Simulation summary

| crystal | symmetry | system | functional | remark | result |
|---|---|---|---|---|---|
| (0001) slab of Al₀.₆₇Sc₀.₃₃N in the wurtzite structure between the IrO₂ faces of shorted SrIrO₃(001) electrodes | - | 8 cation planes thick, ordered alloy with zigzag chains of the rarer cation, cubic perovskite SrIrO3 strained to fit the film, single domain, polarity named as it started, at the interface that the polarization points toward | r²SCAN+rVV10 | not checked against measurements; the electrode is strained by up to 5.1%; the film didn't stay uniform, so its phase and any polarization are only the starting ones; an electrode reconstructed; an interface reacted | areal density of Al(film)–O(electrode) contacts 7.2 per nm²; min. contact length (film Al to electrode O) 1.79 Å; average contact length d_avg from aluminum in the film to oxygen in the electrode 1.82 Å; areal density of Sc(film)–O(electrode) contacts 4.8 per nm²; min. contact length (film Sc to electrode O) 1.98 Å; average contact length d_avg from scandium in the film to oxygen in the electrode 2.07 Å |
| CoSi2 | Fm-3m | randomly placed Co atoms on Si sites, 5.8 per 100 lattice sites, or 9% of the Si sites, begun with parallel moments | GGA-PBEsol | - | mean absolute local magnetic moment 0.06 Bohr magnetons; max. abs. site magnetic moment 1.24 Bohr magnetons |
| hydroxylated m-HfO₂(-111) with 2.3 terminal and 2.3 bridging OH groups per nm² | - | band of the bend of OH bonded to Hf (one mode per cell) at the reacting site before the step O-H* + SiH3(NSi2H6) → O-SiH3* + disilazane, cell area 1.3 nm² | GGA-PBEsol | not checked against measurements | infrared intensity per cell for polarization perpendicular to the surface 16 km/mol |
| AlN | - | vacancy–Ga defect pair (V_N–Ga_Al), charge 0, spin 1/2, about C1 symmetry, nucleus: N with 3 Al at 1.86 to 1.88 Å and 1 Ga at 1.97 Å, 1.97 Å from the atom with the most spin | HSE | - | integrated p spin density inside the atomic PAW sphere 0.029 electrons |
| a-In-Ga-O (cation ratio In:Ga = 2:1) | - | O atom (bonded to 3 In and 1 Ga; 2.87 Å from the defect) at an O vacancy holding one H (charge -1; as H on metal; the missing O was bonded to 3 In and 1 Ga; nearest metals In at 1.9 Å, Ga at 2.1 Å, In at 2.1 Å, In at 2.6 Å and In at 3.3 Å) | LAK on r²SCAN geometries | such values missed their lab check; a learned potential made the glass; the structure isn't a minimum in HSE06; it may ionize in a larger cell; metals trap two of the electrons, and in HSE06 such forms are almost never as stable as charge +1 | C_Q(¹⁷O) -3.09 MHz |
| polar orthorhombic (Pca21) ZrO2 with Sc on 12.5% of the cation sites and compensating vacancies on 3.12% of the O sites | - | (111) film at 0% biaxial strain, one quasi-random Zr28Sc4O62 cell, single domain, axis 1 the long one and 3 along the polarization as counted from fluorite | r²SCAN | not checked against measurements; the polar phase is strongly distorted; functionals disagree widely | e33 -0.38 C m⁻² |
| hydroxylated wurtzite ZnO(0001), with 5.6 bridging OH per nm² | - | C atom (in C2H7OSn; bonded to 3 H and Sn; one of 2 alike) of the adsorbed product of the step O-SnMe3* + H2O → O-SnMe2(OH)* + CH4 (earlier: SnMe4 binds at O-H and loses Me as CH4), coverage 0.92 per nm² | r²SCAN on r²SCAN+rVV10 geometries | the slab has an unscreened polarization field; the product may have lower forms | Bader atomic charge q(C) in the electronic ground state -0.47 e; C Bader charge (core-hole state, incl. hole charge) -1.25 e; adsorbate's uptake of Bader electrons in response to core ionisation (overstates the charge transfer) 0.20; range (max − min) of C 1s shifts over like atoms in the initial-state approximation 0.32 eV |
| the reaction HCOOH* → CHOH* + O* on Ir(211) precovered with 1.6 (EtCp) per nm² | - | 1.82 nm² cell | optB88-vdW//rev-vdW-DF2 | the same calculation in rev-vdW-DF2 missed its lab check on clean surfaces' barriers; the clean surface's cell may differ in width | transition-state destabilization relative to the clean surface, both energies referenced to the gas (positive = less stable) 0.00 eV |
| amorphous SiC:H with a hydrogen content of 42 at.% (simulation cell Si₄₀C₄₄H₆₀) | - | reaction Si-C + HBr → Si-Br + H-C of one molecule with one Si-C bond, for cleavage of one typical Si–C bond of length 1.92 Å, Si center bound to 4 C, departing C bound to 2 H and 2 Si, angles at C of 103°, 109° and 120° to the bond | PBE0-D3(BJ) on r²SCAN+rVV10 geometries | barely checked against measurements; the glass is a bond-switching model; other bonds change too; probably about 0.2 eV too low, to judge by coupled cluster on molecules; the highest of 2 saddles; a higher saddle may lie on the way | transition-state energy relative to the gas-phase molecule and pristine glass 3.09 eV; reaction barrier measured from the molecule's most stable state beside the bond 0.35 eV |
| ZnO:As (P63mc, [As] = 2.6×10²¹ cm⁻³, 6.25% of Zn sites) | - | periodic array of neutral dopants, undoped r2SCAN lattice, site symmetry m, no SOC | LAK on r²SCAN geometries | not checked against measurements; the Fermi level is uncertain | Fermi energy EF above the conduction-band minimum (CBM) 1.213 eV |
| CH₃CH(CH₃)OH* → CH₃CH(CH₂)OH* + H* on Rh(111) with 2.5 Me-amd per nm² | - | 1.57 nm² cell, Me-amd: N,N'-dimethylacetamidinate | harmonic transition-state theory on RPBE//rev-vdW-DF2 | any barrier to entering the layer is left out; may be too fast, as any rise to the separated fragments isn't counted | log10 of the probability of reaction per impinging gas molecule at 300 °C, provided the layer does not block it -17.9 |
| Ni₃Si | Pm-3m | P hopping between interstitial positions, P kick-out mechanism on the Ni sublattice, rate-limiting saddle for three-dimensional diffusion, 8 Ni and 4 Si around P, host Ni relaxed off-site | r²SCAN | - | P Bader charge -0.23 e; P Bader volume 11.4 Å3 |
| nickel interstitial in amorphous La₂Hf₂O₇ | - | defect charge +1, ensemble average over cells | r²SCAN | a learned potential made the glass | Bader charge of Ni at the start of migration 0.68 e; M_tot (initial state of migration) 1 Bohr magnetons; distance between Ni and the closest neighboring atom in the initial configuration for migration 1.91 Å; elastic strain energy of the glass network at the start of migration 1.04 eV |
| Nb2N | P-31m | Sn migration by the vacancy mechanism, on Nb's site, paired with a vacancy of Nb | r²SCAN | not checked against measurements; activation energies built on it missed their lab check | barrier to migration parallel to the (001) plane 3.52 eV; upper limit on the migration energy for diffusion in all three dimensions 3.96 eV; maximum saddle-point energy of the dopant-moving jumps, with the lowest dopant–vacancy pair as zero 1.11 eV |
| individual Hf adatom at the Ag(111) B-step with triangular microfacets | - | - | RPBE | the adatom is metastable, as it's lower once it enters or rearranges the surface | energy change on moving from the terrace to the foot of the step -0.832 eV |
| (101)-oriented alpha-cristobalite SiO₂ with 4.9 Q3 Si-OH surface sites per nm² | - | band of the bend of OH bonded to Si (the higher in wavenumber of 2 such; one mode per cell) at the reacting site after the step Ru(chd)(CO)3 → Ru(chd)(CO)2* + CO (chd = 1,3-cyclohexadiene), cell area 1.6 nm² | GGA-PBEsol | such values missed their lab check in r2SCAN+rVV10; the product may have lower forms | harmonic frequency 983 cm^-1 |
| α-Al2O3 | R-3c | Au on Al's site, charge -1, spin 1/2, about C1 symmetry, nucleus: Au with 6 O at 2.05 to 2.42 Å, part of the defect and with the most spin | PBEsol on HSE06 geometries | transition-metal guests' couplings missed their lab check; the orbital term is left out, and may be large | A_iso(¹⁹⁷Au) -101 MHz; b(¹⁹⁷Au) (A∥ = A_iso + 2b) -24.0 MHz |
| AlSb | - | Na on the Al site, defects of charge -2, ignoring scattering from mobile carriers | PBEsol (partly with r²SCAN force constants) + T-matrix and Boltzmann transport | the same calculation in r2SCAN missed its lab check on dopants that give free carriers; the defect's scattering is probably a little low; rough, as an atom is too loosely held to be harmonic | lattice thermal conductivity κL (300 K, 1e17 defects/cm³) 40.2 W/mK; lattice thermal conductivity (LTC) with 1 × 10^18 defects/cm^3 at T = 300 K 37.2 W/mK; κL at 300 K with 1 × 10¹⁹ defects/cm³ 27.9 W/mK; phonon thermal conductivity at 300 K and a defect density of 1 × 10²⁰ cm⁻³ 12.3 W/mK; κph (T = 300 K, n_def = 1 × 10²¹ cm⁻³) 3.85 W/mK |
| one F atom on free-standing monolayer 1H-WSe2 with one Se vacancy in the upper face | - | - | r²SCAN+rVV10 | bonds of the sheet break open; the atom probably desorbs more easily than it passes | zero-point correction to the barrier to pass through the sheet from where it lands (from above) -0.01 eV |
| single Sn interstitial in H-free a-SiOC containing 9% C | - | defect charge +2, energetically preferred site of each cell, arithmetic mean over cells | r²SCAN | the glass is a bond-switching model | net Bader charge of Sn 1.47 e; total magnetization 0.0 Bohr magnetons |
| monoclinic ZrO2 | P21/c | Ga on Zr's site next to a vacancy of O, charge 0, spin 1/2, on the O site with 3 Zr at a mean 2.09 Å, about C1 symmetry, nucleus: Zr with 6 O at 2.04 to 2.28 Å, 3.48 Å from the atom with the most spin | HSE | not checked against measurements; this charge is never the stable one | ⁹¹Zr quadrupole coupling constant CQ -52.1 MHz; asymmetry of the EFG tensor 0.60 |
| substitutional Ru on Al sites at the Σ3 (111)[1-10] STGB in CsCl-structured NiAl | - | segregant areal density 3.52 nm^-2 | r²SCAN | - | minimum Ru–Ni separation 2.61 Å; minimum Ru–Al separation 2.81 Å; Q_Bader of solute Ru -0.60 e; grain boundary expansion relative to the clean boundary, measured along the boundary normal -0.05 Å |
| Ta(CH₃)₃(NH₂)Cl₂* dissociation to Ta(CH₃)₃(NH)Cl₂* + H* over ε-TaN(10-11) with N termination | - | - | rev-vdW-DF2 | - | dTS(N-H), breaking bond 1.54 Å; magnitude of the imaginary frequency at the transition state in the rigid-slab approximation 1330 cm^-1; net adsorbate charge at the transition state from Bader analysis -1.27 e; ZPE correction to the forward barrier -0.23 eV |
| a-Ga-Zn-O (cation ratio Ga:Zn = 1:2) | - | Ga atom (bonded to 4 O; 2.72 Å from the defect) at interstitial H (charge -1; as a hydroxyl; nearest metals Zn at 2.5 Å, Zn at 2.6 Å, Ga at 2.7 Å, Zn at 2.7 Å and Ga at 2.7 Å) | r²SCAN | not checked against measurements; a learned potential made the glass; metals trap two of the electrons, and in HSE06 such forms are almost never as stable as charge +1; includes a lasting rearrangement of the glass; without the cell's charged background, about 0.2 eV higher per unit of positive charge; with the core hole its sign may differ | initial-state Ga 1s core-level binding energy shift relative to the Ga average in the defect-free film 0.35 eV; Ga 1s binding energy shift without final-state effects, relative to the same atom in the absence of the defect -0.10 eV |